First-principles data

At the DFT-PBEsol level, a sheet of GeS shows a theoretical lowest direct band-gap energy E_dir of 1.447 eV. At the PET-MAD-S 1.6 (machine-learned potential) level, Al4 C2 Si1 (R3m) shows a wavenumber of the lowest-lying optical phonon at the Brillouin zone centre (negative if imaginary) of 105.9 cm⁻¹. According to PET-OMAD-S (machine-learned potential), Al1 Cs2 Cu1 I6 (Fm-3m) has a wavenumber of the lowest-lying optical phonon at the Brillouin zone centre (negative if imaginary) of -31.00 cm⁻¹. According to DFT-PBEsol, Al1 As1 In1 P1 (R3m) (biaxially strained by -1.5% in the (0001) plane, cell otherwise fixed) has a m_e* of 0.32 m₀. According to DFT (LDA), In8P2As3Sb3 (P3m1) has a volume per atom of 29 Å³ per atom. According to PBE0@PBE, carbon (Ia-3) has a theoretical lowest direct band-gap energy E_dir of 4.207 eV. Experiment gives C (diamond, Fd-3m) a smallest direct gap of 7.12 eV (onset of direct absorption, natural diamond, optical absorption). At the DFT-PBE level, Ge2HfN4 (P21/m) shows a volume per atom of 14 Å³ per atom. According to DFT-PBEsol, Al1 Nb3 Ru8 (R3m) has a lattice parameter a of 5.041 angstrom, a lattice parameter c of 24.62 angstrom, a crystal density of 10.25 g/cm^3 and a mean NN distance of 2.641 angstrom. At the RPBE level, Cd6S5Se (Cm) shows a theoretical band gap E_g of 1.1 eV. At the DFT (LDA) level, Fe2SSe (P-6m2) (at 2 GPa) shows a DOS near E_F (about ±0.2 eV) of 0.918 states/eV per atom and an average v_F of 2.749 10⁵ m/s. At the DFT-r2SCAN level, Ba1 Ca1 O6 Ti2 (P4/mmm) (-1.6% strain applied along the [110] axis) shows an energy relative to the unstrained structure of 3.132 meV per atom and an axial stress under uniaxial loading (tensile positive) of -4.920 GPa. According to DFT-PBEsol, Ba2 Mo1 Ni1 Se6 (Fm-3m) (P = 3 GPa) has a DOS near E_F (about ±0.2 eV) of 0.813 states/eV per atom.